Computed values

crystal	space group	case	method	remark	result
SnCdSe2	P4/mmm	+2.4% uniaxial strain along [001]	r²SCAN	doubtful: the differences between the cells may be largely numerical noise or rounding	electronic density of states near the Fermi level (within about 0.2 eV) 0.178 states/eV per atom
In2SeS	R3m	-	PBE+D3	-	bulk modulus B 28 GPa